Relaxed structures from a DFT study of an O vacancy near the interface of amorphous La2O3 on amorphous HfO2

They can include metastable forms and reference structures, such as a clean host or a free molecule. Learned potentials proposed many of the starting structures, and made any amorphous part.

A periodic cell (Hf80La72O267, charge +1, net moment 1 μB), relaxed in HSE06:
419
Lattice="11 11 0 -11 11 0 0 0 24.8596" pbc="T T T"
La -9.029 9.162 0.1
La 1.992 9.181 0.129
La 1.205 4.681 0.296
O 4.443 6.149 0.308
O -2.707 13.17 0.344
La 1.188 15.679 0.294
O 4.44 17.161 0.31
Hf -1.337 18.112 0.348
Hf -1.323 7.132 0.36
O 8.298 13.184 0.374
O 0.584 7.406 0.879
La -3.409 10.546 0.889
La 7.605 10.528 0.918
O -10.266 10.838 0.879
O 0.729 10.848 0.888
O 0.585 18.368 0.858
La -6.602 12.939 1.087
La 4.399 12.933 1.114
O -2.154 8.53 1.449
O 0.327 3.023 1.491
La -3.394 4.368 1.469
O 0.316 14.017 1.496
La -3.396 15.339 1.478
O -2.129 19.507 1.472
O -5.09 8.599 1.566
O 5.921 8.575 1.587
O -1.482 5.636 1.719
O -1.483 16.613 1.714
O -8.113 8.557 2.051
O 2.903 8.559 2.075
O -4.971 11.607 2.253
O 6.039 11.588 2.279
O -7.204 14.765 2.38
O 3.778 14.767 2.392
La 4.046 5.965 2.843
La 4.031 16.965 2.835
O -4.619 5.724 3.049
La -10.214 11.775 2.978
La 0.778 11.792 2.983
O -7.729 11.814 3.146
O -4.61 16.706 3.054
La -6.434 9.772 3.204
La 4.581 9.769 3.237
O 3.276 11.821 3.156
La 0.814 7.958 3.338
La 0.779 18.952 3.294
La -3.293 7.713 3.416
O 9.52 11.18 3.446
La -3.29 18.686 3.438
O -2.838 3.497 3.543
O -1.476 11.195 3.461
O -2.841 14.468 3.546
La -0.359 4.269 3.672
O 1.595 5.863 3.729
La -0.372 15.267 3.683
O 1.589 16.881 3.737
La -3.426 12.236 4.016
La 7.595 12.271 4
O 1.012 2.58 4.516
O -1.257 7.859 4.462
O 6.588 9.347 4.52
O -4.407 9.396 4.491
O -9.9 9.982 4.463
O 1.106 10.01 4.476
O 0.999 13.587 4.539
La -7.505 13.752 4.529
La 3.478 13.755 4.544
O -1.251 18.835 4.493
O 4.281 4.938 5.031
O -7.124 8.241 5.008
O 3.861 8.221 5.023
O 4.274 15.946 5.024
La -4.414 4.545 5.239
O -5.204 13.266 5.282
O 5.79 13.287 5.264
La -4.408 15.521 5.263
La -1.112 10.08 5.674
La 9.877 10.062 5.664
O -0.927 4.379 5.85
O -3.68 6.673 5.8
O -3.676 17.649 5.825
O -0.931 15.376 5.857
La -8.322 10.475 6.198
La 2.657 10.464 6.223
O 8.426 11.85 6.17
O -2.558 11.875 6.197
La 2.606 6.399 6.327
La 2.61 17.41 6.312
O 0.675 7.622 6.532
La 5.676 8.232 6.541
La -5.311 8.277 6.511
La -1.399 6.56 6.611
O 0.668 18.575 6.612
O -8.151 12.939 6.731
La -1.408 17.54 6.663
O 2.836 12.942 6.759
La 0.529 2.639 6.881
La 0.497 13.65 6.907
O -5.892 10.5 7.126
O 5.075 10.457 7.125
O -10.413 10.879 7.129
O 0.582 10.87 7.17
La 6.547 12.237 7.386
La -4.417 12.261 7.429
O 1.685 4.545 7.633
O -1.862 8.818 7.642
O 1.699 15.539 7.644
O -1.849 19.801 7.678
O -7.942 8.796 7.817
O 3.026 8.751 7.839
O 4.304 5.873 7.893
O -4.577 14.577 7.936
O 4.303 16.868 7.875
O 6.458 14.536 7.971
La -7.1 14.524 8.242
La 3.935 14.524 8.238
La 0.632 8.862 8.52
La 0.662 19.922 8.515
O -1.437 5.979 8.92
O -1.438 16.775 8.945
O -5.113 8.146 9.081
O 5.918 8.153 9.121
O 0.483 2.401 9.291
O 0.304 13.447 9.345
La -6.619 10.042 9.363
La 4.32 9.982 9.365
O 7.406 11.303 9.505
O 4.421 12.371 9.548
La -3.296 4.775 9.573
O -3.627 11.186 9.582
O -6.497 12.427 9.564
La -3.394 15.769 9.592
La -2.956 8.909 9.65
La 8.033 9.06 9.66
La 0.655 16.01 9.834
La 0.566 4.939 9.88
La 4.017 17.713 9.932
La 3.951 6.643 9.976
O 1.685 7.09 9.981
O -8.883 10.375 10.014
O 2.054 10.355 10.012
O 1.731 18.134 9.972
La 9.705 12.046 10.194
O 2.878 4.099 10.332
La -1.364 11.94 10.256
O 2.857 14.985 10.31
O -0.79 9.597 10.397
O -0.749 20.67 10.367
O -1.885 3.361 10.545
La 2.077 12.499 10.588
O -2.527 13.978 10.59
La -8.87 12.49 10.665
O 5.838 15.067 11.13
O -5.186 15.113 11.216
La -4.792 12.814 11.29
La 6.064 12.761 11.301
O 3.908 8.603 11.54
O -7.074 8.62 11.555
La 1.321 8.819 11.733
La 1.331 19.864 11.728
O -3.111 5.799 11.814
O -2.958 16.633 11.976
O 8.313 12.17 12.117
O 0.054 1.421 12.183
O -3.469 9.334 12.239
O 0.016 12.455 12.191
O 4.441 5.948 12.344
O 7.619 9.488 12.296
O 3.74 12.634 12.338
O 0.923 15.678 12.341
O 4.407 16.919 12.28
O -0.209 18.154 12.33
O 0.934 4.67 12.393
O -0.21 7.108 12.36
O -2.609 12.032 12.406
O -7.219 12.678 12.365
La 3.17 3.969 12.712
La 3.14 14.934 12.685
Hf -4.689 5.11 12.83
La -1.467 3.28 12.87
La -1.572 14.299 12.854
Hf -4.653 16.112 12.912
La -2.325 7.545 13.088
La -2.321 18.646 13.091
O -9.065 10.694 13.218
Hf -6.761 7.711 13.304
Hf 4.255 7.753 13.314
O 1.876 10.61 13.259
O 7.147 14.291 13.356
O 2.263 7.448 13.523
O -3.862 14.224 13.458
O 2.245 18.465 13.528
Hf -3.226 10.685 13.623
Hf 7.953 10.954 13.588
O -5.106 11.658 13.593
O 5.982 11.78 13.562
O -4.786 7.142 13.677
O 6.271 7.168 13.673
Hf 0.752 17.165 13.74
Hf 0.761 6.154 13.795
Hf -7.265 11.364 13.963
Hf 3.643 11.435 14.006
Hf 0.27 11.593 14.009
Hf 0.302 0.599 14.069
O 9.807 9.918 14.082
O -1.249 10.01 14.123
O -6.631 9.457 14.399
O 4.325 9.514 14.407
O 1.693 13.041 14.445
O -1.478 1.555 14.534
O -5.849 15.33 14.471
O 5.157 15.366 14.471
O 1.297 2.235 14.64
O -0.423 4.586 14.716
O -0.43 15.636 14.653
O 2.317 15.924 14.806
O 2.364 5.017 14.865
O -3.095 5.845 14.863
O -0.937 13.043 14.861
O -0.674 7.287 15.013
Hf -4.861 13.291 14.961
Hf 6.257 13.421 14.962
O -3.117 16.761 14.954
O -0.673 18.317 14.998
O 4.245 12.946 15.128
O -6.909 12.976 15.057
O 4.47 7.079 15.449
O -3.379 9.008 15.371
O 7.647 8.951 15.436
O -6.579 7.086 15.471
O -3.342 11.846 15.581
O 7.453 11.724 15.655
Hf 1.02 14.447 15.665
Hf -4.49 7.097 15.751
Hf 6.563 7.114 15.759
Hf 1.106 3.681 15.946
O -8.263 10.851 15.915
O 2.733 10.879 15.985
Hf -1.271 20.034 16.05
O -3.012 3.251 16.072
Hf 4.082 4.914 16.096
Hf -1.275 8.969 16.06
O 10.968 10.979 16.144
Hf 4.015 15.811 16.111
Hf -1.454 16.66 16.148
Hf -1.572 5.54 16.155
O -0.009 10.934 16.164
Hf -7.06 9.098 16.39
Hf 3.952 9.121 16.416
O -5.797 11.147 16.439
O 5.12 10.998 16.594
Hf 9.226 12.471 16.652
Hf -1.561 12.389 16.768
O -5.513 13.987 16.84
O 2.749 14.352 16.777
O 2.905 3.438 16.86
O 0.408 5.675 16.888
O 5.368 14.077 16.912
O 0.447 16.71 16.888
O -2.304 7.263 17.044
Hf -4.158 10.29 17.016
Hf 6.829 10.225 17.058
O -2.25 18.297 17.083
O -0.333 2.893 17.157
O -5.093 5.587 17.181
O 2.227 8.368 17.169
O 5.755 8.424 17.226
O -5.23 8.502 17.167
Hf -7.249 12.527 17.173
Hf 3.758 12.523 17.195
O -0.216 13.925 17.21
O -5.103 16.561 17.195
O 2.254 19.378 17.211
O -2.18 10.405 17.443
O 8.824 10.459 17.441
Hf -9.552 10.348 17.546
O 3.335 6.056 17.627
Hf 1.46 10.313 17.588
O 3.348 16.995 17.628
O -0.15 8.923 17.749
O -0.146 19.982 17.736
Hf -3.934 14.734 17.877
Hf 7.08 14.678 17.856
O -2.274 15.911 17.91
O -2.271 4.918 18.002
O -9.167 12.375 18.027
O 1.878 12.32 18.116
O -3.04 12.927 18.116
O -7.472 10.352 18.23
O 7.892 12.829 18.214
Hf 1.428 6.611 18.306
O 3.48 10.234 18.325
Hf 1.454 17.568 18.32
O 1.417 4.516 19.007
Hf -6.17 6.234 18.966
Hf 4.813 6.265 18.968
O -4.723 10.317 18.964
O 6.265 10.28 19.015
O -0.863 12.03 18.989
O 1.464 15.534 19.047
O -6.375 12.696 19.135
Hf 0.643 13.661 19.137
O -0.88 1.048 19.157
Hf 0.562 2.636 19.165
Hf -2.112 6.509 19.213
O 4.624 12.666 19.164
Hf -2.107 17.52 19.175
O -2.503 8.487 19.271
Hf -1.131 9.985 19.344
Hf 9.869 10.009 19.344
O -2.498 19.491 19.283
O -4.157 6.516 19.605
O -10.046 10.301 19.57
O 0.924 10.274 19.605
O -4.147 17.513 19.592
O -0.144 17.946 19.646
O -0.144 6.947 19.66
O 4.46 4.557 19.822
O -3.968 14.437 19.832
O 4.464 15.546 19.848
Hf -6.506 10.798 19.933
O 7.031 14.427 19.862
Hf 4.482 10.771 19.961
O 2.726 6.64 20.081
O -6.21 7.945 20.067
O 4.8 7.915 20.136
Hf -4.315 8.614 20.144
O 2.761 17.631 20.102
Hf 6.696 8.61 20.181
O -1.063 3.31 20.309
Hf -2.536 12.867 20.322
O -1.022 14.271 20.281
Hf 8.444 12.855 20.354
O 1.721 2.615 20.832
Hf 2.432 4.679 20.819
O 8.494 10.748 20.806
O -2.461 10.788 20.779
Hf -5.74 13.847 20.79
Hf 5.275 13.834 20.799
O 1.751 13.627 20.861
Hf 2.457 15.676 20.863
O 3.167 9.641 21.196
O -7.81 9.656 21.162
O -1.935 5.858 21.294
O -0.653 9.105 21.275
O -1.932 16.845 21.272
O -0.635 20.121 21.26
O 5.753 9.944 21.43
O -5.225 9.973 21.389
O 0.651 5.206 21.515
Hf -9.747 9.942 21.476
Hf 1.239 9.932 21.51
O 0.656 16.216 21.514
O -6.854 12.063 21.642
O -4.262 12.701 21.595
O 6.726 12.686 21.646
O 4.138 12.047 21.677
Hf -7.375 7.637 21.847
O -3.445 7.941 21.8
O 7.583 7.929 21.828
Hf 3.625 7.641 21.877
Hf -0.179 18.022 21.936
Hf -0.177 7.017 21.954
O -7.266 14.504 22.019
O 3.761 14.496 22.05
Hf -0.885 4.033 22.275
Hf -0.873 15.032 22.257
O -4.872 15.231 22.3
O 6.137 15.238 22.328
O -1.897 2.195 22.415
O -1.899 13.196 22.375
O 1.556 19.112 22.414
Hf -3.635 5.943 22.525
O 1.543 8.11 22.457
Hf -2.425 9.562 22.532
Hf -3.626 16.933 22.517
O 3.005 5.835 22.587
Hf 8.587 9.565 22.551
O 3.005 16.839 22.609
O -5.612 6.68 22.697
O 5.399 6.67 22.717
O -9.893 11.438 22.684
O 1.106 11.442 22.703
Hf -8.51 13.015 22.811
Hf 2.505 13.007 22.826
Hf -5.999 10.702 23.112
Hf 5.011 10.704 23.143
O 0.653 3.119 23.367
O -2.588 4.393 23.432
O -1.319 8.062 23.375
O 0.646 14.123 23.369
O -2.588 15.38 23.408
O -1.271 19.085 23.383
Hf -3.724 13.563 23.475
Hf 7.275 13.565 23.505
Hf 4.522 4.764 23.621
Hf 4.524 15.76 23.638
O -0.376 5.745 23.673
O -6.886 8.818 23.651
O 4.125 8.806 23.673
O -0.396 16.739 23.655
O -4.303 9.434 23.829
O 6.711 9.426 23.854
O -1.917 10.731 23.96
O 9.082 10.735 23.985
O -7.616 11.588 24.114
O 3.387 11.573 24.148
O -4.929 11.981 24.17
O 6.078 11.977 24.212
O 3.083 3.39 24.371
O 3.08 14.385 24.387
O -3.583 6.616 24.467
O -3.555 17.612 24.464
La -0.512 1.43 24.578
La -0.509 12.425 24.572
Hf -5.312 7.744 24.655
Hf 5.705 7.733 24.668
O -5.124 14.621 24.765
O 5.87 14.62 24.79

A periodic cell (Hf80La72O267), relaxed in HSE06:
419
Lattice="11 11 0 -11 11 0 0 0 24.8596" pbc="T T T"
La -9.028 9.159 0.101
La 1.985 9.188 0.115
La 1.201 4.685 0.29
O 4.442 6.151 0.309
La 1.198 15.679 0.288
O 4.442 17.16 0.308
Hf -1.324 7.133 0.352
O -2.712 13.168 0.359
O 8.3 13.187 0.374
Hf -1.337 18.113 0.352
O 0.582 7.409 0.873
La -3.41 10.546 0.887
La 7.602 10.528 0.918
O -10.264 10.836 0.88
O 0.728 10.855 0.886
O 0.585 18.367 0.867
La -6.601 12.938 1.087
La 4.4 12.936 1.11
O -2.154 8.527 1.448
O 0.329 3.022 1.492
La -3.389 4.365 1.466
O 0.316 14.026 1.497
La -3.402 15.342 1.483
O -2.13 19.512 1.473
O -5.09 8.593 1.565
O 5.919 8.575 1.586
O -1.477 5.634 1.713
O -1.498 16.626 1.731
O -8.112 8.553 2.054
O 2.897 8.573 2.066
O -4.972 11.602 2.259
O 6.037 11.589 2.28
O -7.189 14.761 2.388
O 3.772 14.769 2.39
La 4.047 5.962 2.847
La 4.034 16.966 2.831
O -4.617 5.721 3.046
La -10.213 11.773 2.98
La 0.781 11.791 2.982
O -7.73 11.81 3.147
O -4.612 16.707 3.06
La -6.432 9.771 3.205
La 4.58 9.766 3.232
O 3.276 11.822 3.164
La 0.813 7.955 3.328
La 0.784 18.95 3.302
La -3.291 7.71 3.413
La -3.286 18.683 3.435
O -2.838 3.493 3.542
O -1.473 11.194 3.461
O 9.523 11.184 3.452
O -2.84 14.47 3.551
La -0.355 4.266 3.67
O 1.593 5.856 3.705
La -0.371 15.266 3.682
O 1.591 16.879 3.743
La -3.424 12.239 4.014
La 7.593 12.266 4.004
O 1.016 2.579 4.517
O -1.256 7.856 4.459
O 6.594 9.35 4.517
O -4.406 9.389 4.492
O -9.9 9.982 4.466
O 1.107 10.005 4.471
O 1.001 13.586 4.54
La -7.502 13.746 4.533
La 3.478 13.758 4.545
O -1.25 18.838 4.495
O 4.278 4.935 5.038
O -7.127 8.247 5.016
O 3.872 8.207 5.01
O 4.278 15.949 5.02
La -4.412 4.543 5.237
O -5.203 13.262 5.279
O 5.79 13.288 5.266
La -4.41 15.518 5.275
La -1.114 10.076 5.669
La 9.879 10.06 5.67
O -0.924 4.374 5.848
O -3.68 6.67 5.799
O -3.672 17.648 5.829
O -0.926 15.377 5.858
La -8.321 10.466 6.204
La 2.658 10.471 6.216
O 8.425 11.847 6.174
O -2.561 11.87 6.194
La 2.614 6.401 6.339
La 2.613 17.404 6.319
O 0.674 7.61 6.531
La 5.683 8.237 6.538
La -5.311 8.275 6.516
La -1.399 6.555 6.613
O 0.675 18.581 6.607
O -8.148 12.932 6.733
La -1.401 17.541 6.664
O 2.839 12.943 6.757
La 0.534 2.636 6.885
La 0.5 13.653 6.912
O -5.893 10.496 7.128
O 5.075 10.459 7.119
O -10.413 10.874 7.135
O 0.583 10.868 7.16
La 6.548 12.235 7.394
La -4.418 12.258 7.431
O 1.691 4.537 7.633
O -1.859 8.813 7.638
O 1.702 15.538 7.646
O -1.847 19.797 7.683
O -7.937 8.789 7.827
O 3.022 8.754 7.819
O 4.307 5.868 7.9
O -4.572 14.577 7.919
O 4.306 16.862 7.878
O 6.46 14.531 7.979
La -7.1 14.517 8.253
La 3.935 14.517 8.252
La 0.63 8.863 8.511
La 0.664 19.917 8.525
O -1.434 5.97 8.919
O -1.423 16.775 8.94
O -5.114 8.148 9.08
O 5.918 8.157 9.114
O 0.489 2.395 9.293
O 0.312 13.439 9.347
La -6.617 10.045 9.371
La 4.314 9.978 9.361
O 7.415 11.298 9.506
La -3.289 4.768 9.584
O -3.627 11.185 9.579
O -6.495 12.428 9.563
O 4.425 12.362 9.551
La -3.386 15.769 9.587
La -2.957 8.91 9.656
La 8.033 9.054 9.672
La 0.569 4.931 9.889
La 0.653 16.007 9.856
La 4.019 17.716 9.934
La 3.963 6.63 9.99
O 1.693 7.081 9.97
O -8.881 10.369 10.021
O 2.052 10.351 10.003
O 1.732 18.129 9.976
La 9.71 12.038 10.2
O 2.874 4.092 10.338
La -1.367 11.942 10.262
O 2.856 14.985 10.314
O -0.789 9.59 10.389
O -0.745 20.663 10.369
O -1.865 3.364 10.553
La 2.067 12.485 10.613
O -2.518 13.983 10.594
La -8.872 12.483 10.683
O 5.84 15.059 11.137
O -5.191 15.136 11.187
La -4.791 12.831 11.301
La 6.069 12.751 11.312
O 3.907 8.595 11.533
O -7.079 8.615 11.56
La 1.319 8.798 11.719
La 1.337 19.855 11.744
O -3.115 5.801 11.814
O -2.98 16.671 11.929
O 8.323 12.17 12.119
O 0.062 1.403 12.188
O -3.482 9.312 12.218
O 0.01 12.442 12.185
O 4.431 5.949 12.349
O 7.635 9.493 12.293
O 3.75 12.638 12.338
O 4.411 16.921 12.278
O -0.195 18.136 12.332
O 0.94 4.661 12.4
O -0.212 7.09 12.358
O -2.612 12.026 12.411
O -7.212 12.687 12.363
O 0.918 15.66 12.353
La 3.174 3.966 12.731
La 3.144 14.941 12.681
Hf -4.686 5.106 12.835
La -1.454 3.268 12.88
La -1.567 14.281 12.882
Hf -4.655 16.135 12.893
La -2.322 7.544 13.099
La -2.313 18.636 13.093
O 1.872 10.591 13.226
O -9.043 10.697 13.221
Hf -6.76 7.709 13.314
Hf 4.254 7.761 13.322
O -3.877 14.229 13.407
O 7.156 14.293 13.362
O 2.258 7.448 13.523
O 2.249 18.451 13.544
Hf -3.248 10.669 13.61
Hf 7.97 10.95 13.594
O -5.101 11.664 13.581
O 6.006 11.784 13.562
O -4.786 7.135 13.682
O 6.261 7.187 13.657
Hf 0.764 6.152 13.801
Hf 0.743 17.157 13.769
Hf -7.233 11.383 13.97
Hf 3.608 11.447 14.01
Hf 0.257 11.539 14.004
Hf 0.322 0.582 14.083
O 9.824 9.898 14.093
O -1.259 9.985 14.074
O -6.618 9.461 14.399
O 4.31 9.525 14.402
O 1.742 12.97 14.422
O -1.472 1.533 14.533
O -5.819 15.36 14.477
O 5.152 15.362 14.474
O 1.295 2.238 14.635
O -0.426 4.59 14.718
O -0.41 15.609 14.666
O 2.306 15.893 14.813
O 2.373 5.008 14.869
O -3.092 5.845 14.874
O -0.855 13.04 14.856
O -3.102 16.802 14.89
O -0.666 7.293 15.018
Hf -4.798 13.333 14.974
Hf 6.265 13.41 14.963
O -0.684 18.281 14.991
O 4.261 12.933 15.139
O -6.881 12.993 15.059
O 7.653 8.946 15.438
O -3.37 8.995 15.371
O -6.579 7.093 15.474
O 4.474 7.094 15.451
O -3.335 11.796 15.539
Hf 1.018 14.371 15.627
O 7.459 11.712 15.661
Hf -4.494 7.096 15.755
Hf 6.574 7.109 15.753
Hf 1.102 3.683 15.946
O -8.253 10.864 15.916
O 2.739 10.871 15.985
Hf -1.271 19.974 16.05
O -3.013 3.231 16.072
Hf 4.1 4.884 16.112
Hf -1.258 9.006 16.053
O 0.011 10.862 16.106
Hf 4.005 15.787 16.118
Hf -1.56 5.563 16.159
Hf -1.508 16.539 16.167
O -0.02 21.977 16.152
Hf -7.05 9.107 16.391
Hf 3.96 9.116 16.415
O -5.789 11.149 16.448
O 5.129 10.985 16.602
Hf 9.234 12.452 16.649
Hf -1.673 12.501 16.769
O -5.565 14.031 16.842
O 2.741 14.326 16.768
O 2.884 3.429 16.868
O 0.422 5.668 16.887
O 5.367 14.075 16.922
O 0.376 16.769 16.921
Hf -4.147 10.293 17.024
O -2.286 7.269 17.063
Hf 6.839 10.215 17.066
O -2.285 18.242 17.067
O -0.327 2.878 17.161
O -5.097 5.585 17.183
O 2.234 8.362 17.18
O 5.764 8.419 17.231
O -5.223 8.503 17.167
Hf -7.245 12.531 17.169
Hf 3.759 12.506 17.199
O -0.22 13.954 17.201
O -5.079 16.566 17.191
O 2.261 19.382 17.199
O -2.169 10.424 17.426
O 8.836 10.45 17.441
Hf -9.549 10.341 17.544
O 3.353 6.043 17.632
Hf 1.448 10.311 17.573
O 3.334 16.984 17.626
O -0.145 19.957 17.735
O -0.154 8.927 17.764
Hf -3.921 14.69 17.828
Hf 7.089 14.672 17.852
O -2.269 4.92 17.997
O -9.162 12.364 18.043
O -2.284 15.897 17.981
O 1.86 12.319 18.095
O -7.469 10.346 18.23
O -3.155 12.814 18.182
O 7.905 12.823 18.218
Hf 1.443 6.606 18.309
O 3.474 10.248 18.322
Hf 1.436 17.579 18.316
O 1.425 4.511 19.011
Hf -6.176 6.23 18.96
Hf 4.846 6.257 18.962
O -4.731 10.303 18.971
O 6.264 10.283 19.021
O -0.894 12.07 18.969
O 1.453 15.541 19.047
O -6.374 12.696 19.138
Hf 0.633 13.663 19.126
O -0.872 1.037 19.178
Hf 0.568 2.63 19.165
Hf -2.111 6.526 19.195
O 4.617 12.662 19.168
Hf -2.105 17.519 19.178
O -2.509 8.504 19.271
O 8.492 8.497 19.261
Hf -1.148 10.019 19.325
Hf 9.87 9.999 19.34
O -4.156 6.516 19.605
O -10.045 10.279 19.565
O 0.901 10.319 19.599
O -4.138 17.52 19.627
O -0.141 6.935 19.655
O -0.145 17.959 19.675
O 4.463 4.566 19.836
O -3.951 14.425 19.841
O 4.463 15.543 19.846
Hf -6.506 10.798 19.931
O 7.03 14.417 19.859
Hf 4.477 10.765 19.96
O 2.718 6.643 20.087
O -6.212 7.936 20.066
O 4.799 7.918 20.119
Hf -4.319 8.61 20.147
O 2.759 17.63 20.108
Hf 6.698 8.613 20.186
O -1.063 3.305 20.308
Hf -2.551 12.877 20.322
O -1.02 14.27 20.298
Hf 8.446 12.849 20.353
O 1.723 2.613 20.838
Hf 2.438 4.677 20.82
O 8.485 10.739 20.805
O -2.458 10.796 20.79
Hf 5.273 13.83 20.795
Hf -5.721 13.852 20.781
O 1.753 13.623 20.851
Hf 2.451 15.675 20.857
O -7.812 9.65 21.158
O 3.153 9.634 21.175
O -1.933 5.858 21.292
O -0.656 9.1 21.259
O -1.928 16.844 21.286
O -0.638 20.126 21.267
O 5.738 9.934 21.435
O -5.232 9.966 21.394
O 0.654 5.203 21.517
Hf -9.746 9.94 21.475
Hf 1.226 9.935 21.494
O 0.659 16.213 21.527
O -6.858 12.058 21.646
O -4.27 12.694 21.62
O 6.723 12.681 21.649
O 4.133 12.041 21.678
Hf -7.376 7.635 21.843
O -3.44 7.942 21.805
O 7.593 7.936 21.834
Hf -0.176 7.016 21.941
Hf 3.62 7.643 21.863
Hf -0.178 18.02 21.939
O -7.258 14.501 22.02
O 3.759 14.495 22.047
Hf -0.884 4.033 22.27
Hf -0.88 15.032 22.264
O -4.869 15.236 22.307
O 6.137 15.235 22.325
O -1.897 2.191 22.416
O 1.54 8.112 22.447
O -1.902 13.201 22.402
O 1.557 19.114 22.419
Hf -3.632 5.942 22.517
Hf -2.418 9.563 22.527
Hf -3.628 16.936 22.515
O 3.007 5.837 22.589
Hf 8.596 9.566 22.552
O 3.006 16.837 22.613
O -5.611 6.68 22.695
O 5.397 6.677 22.712
O -9.891 11.437 22.683
O 1.107 11.435 22.703
Hf -8.505 13.014 22.808
Hf 2.501 13.006 22.82
Hf -5.996 10.706 23.113
Hf 5.011 10.707 23.146
O 0.651 3.12 23.368
O -2.589 4.391 23.428
O -1.306 8.067 23.371
O 0.65 14.12 23.369
O -2.593 15.387 23.422
O -1.262 19.089 23.39
Hf -3.726 13.566 23.483
Hf 7.275 13.565 23.502
Hf 4.521 4.765 23.619
Hf 4.525 15.76 23.632
O -0.379 5.744 23.67
O -6.884 8.819 23.653
O 4.12 8.811 23.669
O -0.395 16.737 23.668
O -4.301 9.436 23.83
O 6.708 9.431 23.857
O -1.913 10.727 23.963
O 9.082 10.739 23.991
O -7.616 11.587 24.118
O 3.386 11.575 24.151
O -4.931 11.98 24.185
O 6.077 11.981 24.216
O 3.082 3.392 24.373
O 3.084 14.384 24.385
O -3.578 6.618 24.461
O -3.558 17.62 24.463
La -0.509 1.431 24.578
La -0.516 12.43 24.572
Hf -5.309 7.745 24.65
Hf 5.699 7.736 24.663
O -5.129 14.623 24.772
O 5.872 14.622 24.79
